compound; space group; functional; volume per atom [Å³ per atom]
YAgZn11; C2/m; DFT (r2SCAN); 15.5
CsNaNpTe3; P21/m; r2SCAN+rVV10; 39.3
AmF6Zr; Cmme; DFT (r2SCAN); 14.1
PdCu6Ga; P-6m2; DFT (r2SCAN); 12.3
MgZr7; Fm-3m; DFT (r2SCAN); 23.1
La5Sc2Y5; C2/m; DFT (r2SCAN); 34.0
CaLaGe3; Cmcm; DFT (r2SCAN); 24.4
Au2Ca8In; C2/m; DFT (r2SCAN); 32.4